Within DFT (r2SCAN), GeTe2 in Fdd2 (-3% equibiaxial strain in (001)) is found to have a lowest Γ-point phonon frequency excluding acoustic modes (imaginary reported as negative) of 12.43 cm^-1.